DFT results

transition-state theory on r2SCAN+rVV10 run on Rh/Al(111) (single adatom, B step, triangular microfacet) (remark: this method missed its lab check on barriers; the adatom is metastable, as it's lower once it enters or rearranges the surface; the prefactor is assumed, and may be tenfold off) finished: single-path rate of terrace migration by hopping at 25 °C = 5.2e+09 s⁻¹, single-path rate of terrace migration by hopping at 100 °C = 1.8e+10 s⁻¹, single-path rate of terrace migration by hopping at 250 °C = 7.9e+10 s⁻¹
transition-state theory on RPBE with PBEsol's prefactor run on single Rh adatom at an A-type step on Rh(111) with Bi in every other edge site (remark: the same calculation in r2SCAN+rVV10 missed its lab check on barriers; the adatom is metastable, as it's lower once it enters or rearranges the surface; the added element's arrangement is assumed; the prefactor is assumed, and may be tenfold off; only a scale, as the barrier is under 3 kT) finished: single-path rate of terrace migration by hopping at 250 °C = 2.8e+11 s⁻¹, single-path rate of terrace migration by hopping at 400 °C = 5e+11 s⁻¹